Relaxed structures from a DFT study of O2 adsorbed on Rh(211) precovered with 1.7 (MeCp) per nm²

They can include metastable forms and reference structures, such as a clean host or a free molecule. Learned potentials proposed many of the starting structures, and made any amorphous part.

A slab (C18H21O2Rh120), relaxed in rev-vdW-DF2 with the first 60 atoms held:
161
Lattice="13.4753 0 0 -2.6951 13.2031 0 0 0 25" pbc="T T F"
Rh 6.738 0 6
Rh -0.27 1.32 6
Rh 6.199 2.641 6
Rh -0.808 3.961 6
Rh 5.66 5.281 6
Rh -1.347 6.601 6
Rh 5.121 7.922 6
Rh -1.887 9.242 6
Rh 4.582 10.562 6
Rh -2.426 11.883 6
Rh 2.156 0.44 6.778
Rh 8.624 1.76 6.778
Rh 1.617 3.081 6.778
Rh 8.085 4.401 6.778
Rh 1.078 5.721 6.778
Rh 7.546 7.042 6.778
Rh 0.539 8.362 6.778
Rh 7.007 9.682 6.778
Rh 0 11.002 6.778
Rh 6.468 12.323 6.778
Rh 11.05 0.88 7.556
Rh 4.043 2.2 7.556
Rh 10.511 3.521 7.556
Rh 3.504 4.841 7.556
Rh 9.972 6.161 7.556
Rh 2.965 7.482 7.556
Rh 9.433 8.802 7.556
Rh 2.426 10.122 7.556
Rh 8.894 11.443 7.556
Rh 1.887 12.763 7.556
Rh 0 0 8.334
Rh 6.468 1.32 8.334
Rh -0.539 2.641 8.334
Rh 5.929 3.961 8.334
Rh -1.078 5.281 8.334
Rh 5.39 6.601 8.334
Rh -1.617 7.922 8.334
Rh 4.851 9.242 8.334
Rh -2.156 10.562 8.334
Rh 4.312 11.883 8.334
Rh 8.894 0.44 9.112
Rh 1.887 1.76 9.112
Rh 8.355 3.081 9.112
Rh 1.347 4.401 9.112
Rh 7.816 5.721 9.112
Rh 0.808 7.042 9.112
Rh 7.277 8.362 9.112
Rh 0.27 9.682 9.112
Rh 6.738 11.002 9.112
Rh -0.269 12.323 9.112
Rh 4.312 0.88 9.89
Rh 10.78 2.2 9.89
Rh 3.773 3.521 9.89
Rh 10.241 4.841 9.89
Rh 3.234 6.161 9.89
Rh 9.702 7.482 9.89
Rh 2.695 8.802 9.89
Rh 9.163 10.122 9.89
Rh 2.156 11.443 9.89
Rh 8.624 12.763 9.89
Rh 13.197 1.32 10.645
Rh 6.179 2.64 10.663
Rh 12.648 3.961 10.661
Rh 5.64 5.28 10.671
Rh 12.113 6.6 10.653
Rh 5.113 7.922 10.662
Rh 11.572 9.237 10.658
Rh 4.565 10.555 10.664
Rh 11.027 11.878 10.66
Rh 4.024 13.199 10.658
Rh 2.126 0.45 11.417
Rh 8.61 1.753 11.392
Rh 1.592 3.075 11.427
Rh 8.066 4.402 11.395
Rh 1.053 5.729 11.439
Rh 7.523 7.051 11.424
Rh 0.53 8.339 11.412
Rh 6.992 9.672 11.425
Rh -0.017 10.996 11.39
Rh 6.447 12.309 11.403
Rh 11.06 0.876 12.159
Rh 4.038 2.203 12.189
Rh 10.511 3.505 12.209
Rh 3.505 4.841 12.226
Rh 9.968 6.173 12.193
Rh 2.968 7.476 12.193
Rh 9.426 8.805 12.19
Rh 2.433 10.108 12.194
Rh 8.893 11.446 12.224
Rh 1.892 12.778 12.19
Rh 6.482 1.331 13.038
Rh 12.922 2.63 13.015
Rh 5.924 3.957 13.034
Rh 12.374 5.289 13.009
Rh 5.386 6.605 13.037
Rh 11.85 7.927 13.005
Rh 4.852 9.232 13.034
Rh 11.316 10.56 13.017
Rh 4.318 11.892 13.039
Rh 10.764 13.2 13.015
Rh 8.872 0.445 13.694
Rh 8.35 3.07 13.696
Rh 1.315 4.393 13.671
Rh 7.795 5.685 13.682
Rh 0.231 9.704 13.661
Rh 6.726 11.03 13.691
Rh -0.293 12.294 13.663
Rh 1.828 1.725 13.842
Rh 0.721 7.039 13.908
Rh 7.22 8.353 13.866
Rh 10.183 4.82 14.415
Rh 2.111 11.433 14.391
Rh 4.25 0.832 14.469
Rh 10.749 2.204 14.505
Rh 3.704 3.488 14.47
Rh 3.174 6.165 14.47
Rh 9.649 7.44 14.467
Rh 2.632 8.828 14.476
Rh 9.122 10.112 14.453
Rh 8.584 12.789 14.497
C 2.018 1.683 16.006
H 0.038 4.395 15.995
C 0.745 6.467 16.046
C 0.344 7.844 15.955
H -0.691 8.177 16.048
C 7.419 8.405 16.048
O 11.683 0.312 16.241
O 11.41 1.685 16.245
H 12.246 5.609 16.174
C 3.1 0.707 16.311
H 0.985 1.458 16.303
C 2.6 3.014 16.272
C 2.207 6.446 16.338
H 5.641 7.19 16.304
C 8.505 7.416 16.287
C 1.495 8.701 16.291
H 5.352 8.944 16.32
C 8.061 9.728 16.281
H -0.675 12.027 16.282
C -0.193 5.368 16.462
C 2.623 7.84 16.512
C 4.309 1.444 16.568
C 3.999 2.872 16.56
H 1.983 3.85 16.585
H 8.283 6.396 16.609
C 9.733 8.108 16.558
C 6.052 8.157 16.634
C 9.458 9.544 16.55
H 7.481 10.599 16.595
H 1.371 9.687 16.74
H 0.991 11.923 16.93
C 0.09 12.556 16.878
H 5.204 1.03 17.036
H 4.636 3.624 17.027
H 2.63 5.676 16.992
H 10.61 7.669 17.037
H 10.117 10.289 17
H 3.515 8.123 17.063
H -0.152 5.236 17.56
H 6.114 8.158 17.741
H -0.307 12.667 17.905

A slab (C18H21O2Rh120), relaxed in rev-vdW-DF2 with the first 60 atoms held:
161
Lattice="13.4753 0 0 -2.6951 13.2031 0 0 0 25" pbc="T T F"
Rh 6.738 0 6
Rh -0.27 1.32 6
Rh 6.199 2.641 6
Rh -0.808 3.961 6
Rh 5.66 5.281 6
Rh -1.347 6.601 6
Rh 5.121 7.922 6
Rh -1.887 9.242 6
Rh 4.582 10.562 6
Rh -2.426 11.883 6
Rh 2.156 0.44 6.778
Rh 8.624 1.76 6.778
Rh 1.617 3.081 6.778
Rh 8.085 4.401 6.778
Rh 1.078 5.721 6.778
Rh 7.546 7.042 6.778
Rh 0.539 8.362 6.778
Rh 7.007 9.682 6.778
Rh 0 11.002 6.778
Rh 6.468 12.323 6.778
Rh 11.05 0.88 7.556
Rh 4.043 2.2 7.556
Rh 10.511 3.521 7.556
Rh 3.504 4.841 7.556
Rh 9.972 6.161 7.556
Rh 2.965 7.482 7.556
Rh 9.433 8.802 7.556
Rh 2.426 10.122 7.556
Rh 8.894 11.443 7.556
Rh 1.887 12.763 7.556
Rh 0 0 8.334
Rh 6.468 1.32 8.334
Rh -0.539 2.641 8.334
Rh 5.929 3.961 8.334
Rh -1.078 5.281 8.334
Rh 5.39 6.601 8.334
Rh -1.617 7.922 8.334
Rh 4.851 9.242 8.334
Rh -2.156 10.562 8.334
Rh 4.312 11.883 8.334
Rh 8.894 0.44 9.112
Rh 1.887 1.76 9.112
Rh 8.355 3.081 9.112
Rh 1.347 4.401 9.112
Rh 7.816 5.721 9.112
Rh 0.808 7.042 9.112
Rh 7.277 8.362 9.112
Rh 0.27 9.682 9.112
Rh 6.738 11.002 9.112
Rh -0.269 12.323 9.112
Rh 4.312 0.88 9.89
Rh 10.78 2.2 9.89
Rh 3.773 3.521 9.89
Rh 10.241 4.841 9.89
Rh 3.234 6.161 9.89
Rh 9.702 7.482 9.89
Rh 2.695 8.802 9.89
Rh 9.163 10.122 9.89
Rh 2.156 11.443 9.89
Rh 8.624 12.763 9.89
Rh 13.192 1.323 10.649
Rh 6.177 2.639 10.66
Rh 12.645 3.963 10.656
Rh 5.648 5.282 10.661
Rh 12.112 6.601 10.67
Rh 5.109 7.92 10.665
Rh 11.577 9.237 10.663
Rh 4.568 10.555 10.665
Rh 11.028 11.87 10.664
Rh 4.023 13.2 10.658
Rh 2.122 0.433 11.402
Rh 8.599 1.752 11.394
Rh 1.582 3.097 11.431
Rh 8.064 4.402 11.398
Rh 1.054 5.709 11.434
Rh 7.524 7.05 11.42
Rh 0.528 8.359 11.42
Rh 6.998 9.673 11.417
Rh -0.012 10.983 11.409
Rh 6.455 12.312 11.396
Rh 11.056 0.877 12.158
Rh 4.035 2.212 12.186
Rh 10.506 3.51 12.205
Rh 3.5 4.84 12.183
Rh 9.97 6.179 12.203
Rh 2.966 7.488 12.212
Rh 9.434 8.808 12.195
Rh 2.432 10.117 12.189
Rh 8.895 11.446 12.231
Rh 1.893 12.753 12.191
Rh 6.472 1.327 13.043
Rh 12.912 2.639 13.009
Rh 5.915 3.965 13.029
Rh 12.381 5.279 13.032
Rh 5.387 6.604 13.038
Rh -1.619 7.935 13.036
Rh 4.853 9.245 13.032
Rh -2.155 10.559 13.033
Rh 4.323 11.888 13.029
Rh 10.756 13.196 13.015
Rh 8.866 0.449 13.692
Rh 1.86 1.722 13.668
Rh 8.345 3.072 13.697
Rh 7.794 5.683 13.678
Rh 0.784 7.032 13.672
Rh 6.72 11.035 13.685
Rh -0.304 12.338 13.675
Rh 7.219 8.35 13.823
Rh 0.207 9.684 13.838
Rh 1.287 4.371 13.9
Rh 4.26 0.865 14.392
Rh 10.183 4.821 14.416
Rh 3.229 6.136 14.438
Rh 10.736 2.208 14.499
Rh 3.722 3.466 14.472
Rh 9.636 7.445 14.481
Rh 2.634 8.795 14.466
Rh 9.089 10.107 14.478
Rh 2.089 11.451 14.453
Rh 8.577 12.793 14.492
C 1.259 3.596 15.987
C 1.234 5.026 16.037
C 7.336 8.373 15.98
C 0.378 9.771 15.996
H 0.383 2.955 16.11
O 11.665 0.323 16.238
O 11.402 1.698 16.24
H 0.326 5.612 16.196
C 2.633 3.162 16.311
C 2.593 5.517 16.348
C 8.416 7.402 16.271
H 6.297 8.149 16.252
C 1.437 8.776 16.268
H -0.655 9.563 16.293
C 7.918 9.702 16.269
C 0.999 11.087 16.278
C 3.445 4.33 16.534
H 7.312 10.567 16.548
H 8.214 6.372 16.569
H 1.198 7.761 16.579
C 9.617 8.125 16.579
C 2.664 9.463 16.552
C 9.309 9.562 16.608
C 2.397 10.909 16.57
H 0.414 11.958 16.58
H 2.846 2.178 16.735
H 5.381 5.186 16.945
H 4.331 11.817 16.864
H 2.749 6.394 16.988
H 3.54 9.028 17.039
H 11.154 10.631 16.968
H 10.493 7.706 17.077
H 2.963 12.923 17.108
H 5.297 3.427 17.184
C 4.737 4.366 17.296
H 9.689 11.562 17.331
C 3.304 11.888 17.255
C 10.132 10.559 17.369
H 3.34 11.684 18.341
H 4.54 4.523 18.372
H 10.211 10.252 18.427

A slab (C18H21O2Rh120), relaxed in rev-vdW-DF2 with the first 60 atoms held:
161
Lattice="13.4753 0 0 -2.6951 13.2031 0 0 0 25" pbc="T T F"
Rh 6.738 0 6
Rh -0.27 1.32 6
Rh 6.199 2.641 6
Rh -0.808 3.961 6
Rh 5.66 5.281 6
Rh -1.347 6.601 6
Rh 5.121 7.922 6
Rh -1.887 9.242 6
Rh 4.582 10.562 6
Rh -2.426 11.883 6
Rh 2.156 0.44 6.778
Rh 8.624 1.76 6.778
Rh 1.617 3.081 6.778
Rh 8.085 4.401 6.778
Rh 1.078 5.721 6.778
Rh 7.546 7.042 6.778
Rh 0.539 8.362 6.778
Rh 7.007 9.682 6.778
Rh 0 11.002 6.778
Rh 6.468 12.323 6.778
Rh 11.05 0.88 7.556
Rh 4.043 2.2 7.556
Rh 10.511 3.521 7.556
Rh 3.504 4.841 7.556
Rh 9.972 6.161 7.556
Rh 2.965 7.482 7.556
Rh 9.433 8.802 7.556
Rh 2.426 10.122 7.556
Rh 8.894 11.443 7.556
Rh 1.887 12.763 7.556
Rh 0 0 8.334
Rh 6.468 1.32 8.334
Rh -0.539 2.641 8.334
Rh 5.929 3.961 8.334
Rh -1.078 5.281 8.334
Rh 5.39 6.601 8.334
Rh -1.617 7.922 8.334
Rh 4.851 9.242 8.334
Rh -2.156 10.562 8.334
Rh 4.312 11.883 8.334
Rh 8.894 0.44 9.112
Rh 1.887 1.76 9.112
Rh 8.355 3.081 9.112
Rh 1.347 4.401 9.112
Rh 7.816 5.721 9.112
Rh 0.808 7.042 9.112
Rh 7.277 8.362 9.112
Rh 0.27 9.682 9.112
Rh 6.738 11.002 9.112
Rh -0.269 12.323 9.112
Rh 4.312 0.88 9.89
Rh 10.78 2.2 9.89
Rh 3.773 3.521 9.89
Rh 10.241 4.841 9.89
Rh 3.234 6.161 9.89
Rh 9.702 7.482 9.89
Rh 2.695 8.802 9.89
Rh 9.163 10.122 9.89
Rh 2.156 11.443 9.89
Rh 8.624 12.763 9.89
Rh 13.197 1.32 10.646
Rh 6.18 2.639 10.662
Rh 12.648 3.961 10.662
Rh 5.639 5.281 10.672
Rh 12.113 6.601 10.653
Rh 5.113 7.922 10.662
Rh 11.572 9.238 10.659
Rh 4.566 10.555 10.664
Rh 11.027 11.878 10.661
Rh 4.025 13.199 10.657
Rh 2.126 0.451 11.418
Rh 8.611 1.753 11.391
Rh 1.593 3.075 11.428
Rh 8.066 4.402 11.395
Rh 1.053 5.729 11.44
Rh 7.522 7.051 11.425
Rh 0.53 8.34 11.412
Rh 6.993 9.672 11.425
Rh -0.018 10.997 11.393
Rh 6.447 12.309 11.403
Rh 11.062 0.877 12.159
Rh 4.04 2.203 12.188
Rh 10.512 3.506 12.209
Rh 3.504 4.838 12.229
Rh 9.967 6.173 12.193
Rh 2.968 7.476 12.193
Rh 9.426 8.805 12.19
Rh 2.434 10.106 12.191
Rh 8.894 11.446 12.225
Rh 1.891 12.771 12.187
Rh 13.462 0 13.017
Rh 6.484 1.332 13.034
Rh 12.922 2.631 13.016
Rh 5.925 3.956 13.032
Rh 12.373 5.289 13.009
Rh 5.384 6.603 13.04
Rh 11.849 7.927 13.005
Rh 4.851 9.231 13.034
Rh 11.315 10.563 13.019
Rh 4.318 11.891 13.038
Rh 8.872 0.445 13.693
Rh 8.349 3.07 13.697
Rh 1.315 4.394 13.675
Rh 7.795 5.685 13.683
Rh 0.229 9.705 13.664
Rh 6.726 11.029 13.69
Rh -0.293 12.294 13.67
Rh 1.83 1.738 13.845
Rh 0.719 7.041 13.907
Rh 7.219 8.352 13.865
Rh 4.263 0.832 14.443
Rh 10.182 4.82 14.415
Rh 2.108 11.43 14.389
Rh 10.747 2.204 14.505
Rh 3.707 3.486 14.477
Rh 3.171 6.167 14.472
Rh 9.648 7.44 14.467
Rh 2.632 8.826 14.474
Rh 9.119 10.111 14.453
Rh 8.582 12.789 14.498
C 0.331 7.86 15.947
C 2.025 1.704 16.008
H 0.094 4.4 16.026
C 0.744 6.487 16.045
H -0.708 8.185 16.037
C 7.416 8.401 16.047
O 11.671 0.31 16.243
O 11.399 1.682 16.248
H 12.263 5.582 16.155
C 3.074 0.69 16.253
H 0.986 1.513 16.307
C 2.672 3.003 16.304
C 2.205 6.481 16.339
H 5.635 7.186 16.294
C 8.504 7.413 16.287
C 1.473 8.729 16.284
H 5.349 8.94 16.324
C 8.056 9.725 16.28
C 4.313 1.354 16.544
C -0.175 5.375 16.466
C 2.608 7.88 16.513
H 0.144 12.861 16.517
C 4.07 2.801 16.579
H 8.283 6.393 16.609
C 6.049 8.149 16.632
C 9.73 8.107 16.558
C 9.452 9.543 16.55
H 7.474 10.595 16.592
H 2.097 3.852 16.663
H 1.342 9.722 16.716
H 6.037 3.621 16.876
H 5.189 0.896 17.006
H 2.623 5.718 17.005
H 10.608 7.67 17.037
H 10.11 10.289 16.998
H 4.724 4.793 17.125
H 3.495 8.173 17.069
C 5.014 3.743 17.266
H -0.15 5.267 17.567
H 6.11 8.14 17.739
H 5.043 3.53 18.351

A slab (C18H21O2Rh120), relaxed in rev-vdW-DF2 with the first 60 atoms held:
161
Lattice="13.4753 0 0 -2.6951 13.2031 0 0 0 25" pbc="T T F"
Rh 6.738 0 6
Rh -0.27 1.32 6
Rh 6.199 2.641 6
Rh -0.808 3.961 6
Rh 5.66 5.281 6
Rh -1.347 6.601 6
Rh 5.121 7.922 6
Rh -1.887 9.242 6
Rh 4.582 10.562 6
Rh -2.426 11.883 6
Rh 2.156 0.44 6.778
Rh 8.624 1.76 6.778
Rh 1.617 3.081 6.778
Rh 8.085 4.401 6.778
Rh 1.078 5.721 6.778
Rh 7.546 7.042 6.778
Rh 0.539 8.362 6.778
Rh 7.007 9.682 6.778
Rh 0 11.002 6.778
Rh 6.468 12.323 6.778
Rh 11.05 0.88 7.556
Rh 4.043 2.2 7.556
Rh 10.511 3.521 7.556
Rh 3.504 4.841 7.556
Rh 9.972 6.161 7.556
Rh 2.965 7.482 7.556
Rh 9.433 8.802 7.556
Rh 2.426 10.122 7.556
Rh 8.894 11.443 7.556
Rh 1.887 12.763 7.556
Rh 0 0 8.334
Rh 6.468 1.32 8.334
Rh -0.539 2.641 8.334
Rh 5.929 3.961 8.334
Rh -1.078 5.281 8.334
Rh 5.39 6.601 8.334
Rh -1.617 7.922 8.334
Rh 4.851 9.242 8.334
Rh -2.156 10.562 8.334
Rh 4.312 11.883 8.334
Rh 8.894 0.44 9.112
Rh 1.887 1.76 9.112
Rh 8.355 3.081 9.112
Rh 1.347 4.401 9.112
Rh 7.816 5.721 9.112
Rh 0.808 7.042 9.112
Rh 7.277 8.362 9.112
Rh 0.27 9.682 9.112
Rh 6.738 11.002 9.112
Rh -0.269 12.323 9.112
Rh 4.312 0.88 9.89
Rh 10.78 2.2 9.89
Rh 3.773 3.521 9.89
Rh 10.241 4.841 9.89
Rh 3.234 6.161 9.89
Rh 9.702 7.482 9.89
Rh 2.695 8.802 9.89
Rh 9.163 10.122 9.89
Rh 2.156 11.443 9.89
Rh 8.624 12.763 9.89
Rh 4.571 10.563 10.647
Rh 6.718 0.001 10.669
Rh 13.193 1.317 10.665
Rh 6.193 2.638 10.656
Rh 12.653 3.954 10.662
Rh 5.64 5.272 10.658
Rh 12.107 6.598 10.657
Rh 5.095 7.917 10.658
Rh 11.568 9.243 10.659
Rh 11.038 11.884 10.664
Rh 2.134 0.451 11.436
Rh 8.613 1.757 11.424
Rh 1.606 3.059 11.42
Rh 8.07 4.382 11.412
Rh 1.062 5.713 11.395
Rh 7.514 7.035 11.4
Rh 0.512 8.36 11.393
Rh 6.974 9.698 11.43
Rh -0.017 11.008 11.402
Rh 6.441 12.309 11.435
Rh 11.052 0.883 12.214
Rh 4.047 2.194 12.179
Rh 10.515 3.516 12.191
Rh 3.505 4.82 12.202
Rh 9.976 6.152 12.191
Rh 2.954 7.492 12.21
Rh 9.428 8.817 12.189
Rh 2.431 10.129 12.16
Rh 8.891 11.444 12.186
Rh 1.881 12.767 12.235
Rh 13.464 0.002 13.025
Rh 6.467 1.336 13.029
Rh 12.933 2.645 13.027
Rh 5.925 3.955 13.03
Rh 12.394 5.285 13.022
Rh 5.372 6.594 13.027
Rh -1.613 7.927 13.043
Rh 4.827 9.238 13.006
Rh -2.156 10.567 13.037
Rh 4.288 11.876 13.01
Rh 8.867 0.429 13.672
Rh 1.309 4.431 13.669
Rh 7.78 5.737 13.676
Rh 0.795 7.051 13.695
Rh 7.246 8.325 13.668
Rh 0.246 9.671 13.694
Rh -0.274 12.29 13.686
Rh 8.286 3.087 13.836
Rh 1.831 1.756 13.89
Rh 6.676 10.978 13.893
Rh 3.171 6.161 14.416
Rh 9.649 7.468 14.392
Rh 8.612 12.737 14.445
Rh 4.299 0.87 14.453
Rh 10.708 2.191 14.47
Rh 3.738 3.545 14.464
Rh 10.171 4.851 14.457
Rh 2.657 8.788 14.504
Rh 9.106 10.072 14.476
Rh 2.123 11.403 14.498
C 1.909 1.081 16.002
C 1.609 2.481 15.994
C 8.433 3.194 15.993
C 6.612 10.208 15.97
C 6.6 11.639 16.029
H 1.169 0.291 16.136
H 0.608 2.897 16.124
H 5.724 9.584 16.09
O 3.089 9.528 16.238
O 2.802 10.9 16.235
H 5.692 12.224 16.186
C 3.341 0.912 16.326
C 9.476 2.18 16.262
H 7.393 3.011 16.287
C 9.076 4.498 16.279
C 7.98 9.759 16.299
C 2.836 3.238 16.351
C 7.962 12.115 16.352
C 3.893 2.247 16.49
C 8.8 10.917 16.541
H 9.222 1.166 16.564
C 10.713 2.846 16.556
C 10.471 4.296 16.575
H 8.506 5.378 16.584
H 2.101 5.244 16.715
H 8.182 8.771 16.717
H 3.713 0.041 16.873
H 12.415 5.185 16.868
H 4.836 2.45 16.997
H 10.729 11.754 17.028
H 8.119 12.989 16.996
H 11.572 2.394 17.058
H 11.059 6.299 17.129
C 2.773 4.496 17.176
H 10.634 9.99 17.209
H 3.767 4.951 17.292
C 11.39 5.26 17.265
C 10.073 10.926 17.335
H 2.381 4.279 18.188
H 11.431 5.045 18.348
H 9.849 11.053 18.41

A slab (C18H21Rh120), relaxed in rev-vdW-DF2 with the first 60 atoms held:
159
Lattice="13.4753 0 0 -2.6951 13.2031 0 0 0 25" pbc="T T F"
Rh 6.738 0 6
Rh -0.27 1.32 6
Rh 6.199 2.641 6
Rh -0.808 3.961 6
Rh 5.66 5.281 6
Rh -1.347 6.601 6
Rh 5.121 7.922 6
Rh -1.887 9.242 6
Rh 4.582 10.562 6
Rh -2.426 11.883 6
Rh 2.156 0.44 6.778
Rh 8.624 1.76 6.778
Rh 1.617 3.081 6.778
Rh 8.085 4.401 6.778
Rh 1.078 5.721 6.778
Rh 7.546 7.042 6.778
Rh 0.539 8.362 6.778
Rh 7.007 9.682 6.778
Rh 0 11.002 6.778
Rh 6.468 12.323 6.778
Rh 11.05 0.88 7.556
Rh 4.043 2.2 7.556
Rh 10.511 3.521 7.556
Rh 3.504 4.841 7.556
Rh 9.972 6.161 7.556
Rh 2.965 7.482 7.556
Rh 9.433 8.802 7.556
Rh 2.426 10.122 7.556
Rh 8.894 11.443 7.556
Rh 1.887 12.763 7.556
Rh 0 0 8.334
Rh 6.468 1.32 8.334
Rh -0.539 2.641 8.334
Rh 5.929 3.961 8.334
Rh -1.078 5.281 8.334
Rh 5.39 6.601 8.334
Rh -1.617 7.922 8.334
Rh 4.851 9.242 8.334
Rh -2.156 10.562 8.334
Rh 4.312 11.883 8.334
Rh 8.894 0.44 9.112
Rh 1.887 1.76 9.112
Rh 8.355 3.081 9.112
Rh 1.347 4.401 9.112
Rh 7.816 5.721 9.112
Rh 0.808 7.042 9.112
Rh 7.277 8.362 9.112
Rh 0.27 9.682 9.112
Rh 6.738 11.002 9.112
Rh -0.269 12.323 9.112
Rh 4.312 0.88 9.89
Rh 10.78 2.2 9.89
Rh 3.773 3.521 9.89
Rh 10.241 4.841 9.89
Rh 3.234 6.161 9.89
Rh 9.702 7.482 9.89
Rh 2.695 8.802 9.89
Rh 9.163 10.122 9.89
Rh 2.156 11.443 9.89
Rh 8.624 12.763 9.89
Rh 13.189 1.322 10.656
Rh 6.177 2.64 10.657
Rh 12.652 3.961 10.655
Rh 5.646 5.283 10.662
Rh 12.114 6.601 10.672
Rh 5.106 7.919 10.665
Rh 11.58 9.237 10.662
Rh 4.567 10.554 10.664
Rh 11.033 11.875 10.661
Rh 4.021 13.199 10.656
Rh 2.125 0.433 11.399
Rh 8.592 1.754 11.39
Rh 1.585 3.098 11.428
Rh 8.06 4.408 11.395
Rh 1.055 5.708 11.434
Rh 7.523 7.05 11.419
Rh 0.529 8.36 11.419
Rh 6.995 9.665 11.412
Rh -0.011 10.983 11.408
Rh 6.448 12.308 11.391
Rh 11.045 0.872 12.174
Rh 4.035 2.214 12.187
Rh 10.503 3.531 12.176
Rh 3.5 4.842 12.183
Rh 9.969 6.187 12.206
Rh 2.965 7.487 12.211
Rh 9.437 8.802 12.192
Rh 2.431 10.117 12.19
Rh 8.899 11.425 12.197
Rh 1.889 12.753 12.191
Rh 6.461 1.324 13.039
Rh 12.917 2.64 13.024
Rh 5.922 3.964 13.033
Rh 12.381 5.278 13.034
Rh 5.391 6.605 13.037
Rh -1.616 7.936 13.037
Rh 4.856 9.248 13.036
Rh 11.318 10.558 13.031
Rh 4.312 11.888 13.028
Rh 10.76 13.195 13.029
Rh 8.867 0.45 13.691
Rh 1.854 1.722 13.666
Rh 8.333 3.069 13.692
Rh 7.802 5.686 13.683
Rh 0.784 7.033 13.671
Rh 6.707 11.035 13.678
Rh -0.308 12.336 13.675
Rh 7.228 8.348 13.825
Rh 0.206 9.685 13.837
Rh 1.292 4.374 13.9
Rh 4.253 0.863 14.393
Rh 10.714 2.19 14.412
Rh 10.187 4.793 14.415
Rh 3.234 6.14 14.436
Rh 8.555 12.789 14.408
Rh 3.729 3.469 14.468
Rh 9.647 7.45 14.484
Rh 2.633 8.795 14.466
Rh 9.079 10.131 14.473
Rh 2.085 11.452 14.455
C 1.284 3.607 15.99
C 1.248 5.036 16.039
C 7.343 8.371 15.981
C 0.37 9.775 15.995
H 0.414 2.959 16.106
H 0.336 5.616 16.197
C 2.661 3.18 16.314
C 8.448 7.43 16.282
H 6.31 8.125 16.255
C 1.426 8.776 16.265
H -0.664 9.57 16.291
C 7.892 9.716 16.256
C 0.995 11.089 16.279
C 2.604 5.535 16.351
C 3.465 4.355 16.532
H 7.26 10.565 16.526
H 8.271 6.4 16.597
H 1.184 7.761 16.573
C 9.632 8.186 16.574
C 2.655 9.46 16.553
C 9.289 9.616 16.59
C 2.393 10.906 16.572
H 0.413 11.962 16.581
H 2.881 2.199 16.741
H 5.394 5.23 16.933
H 4.327 11.813 16.861
H 2.755 6.415 16.986
H 3.528 9.022 17.041
H 11.119 10.704 16.976
H 10.523 7.794 17.068
H 2.96 12.917 17.115
H 5.332 3.469 17.162
H 9.636 11.646 17.226
C 4.762 4.4 17.285
C 10.082 10.647 17.338
C 3.301 11.882 17.258
H 3.342 11.674 18.342
H 4.572 4.549 18.364
H 10.115 10.4 18.415
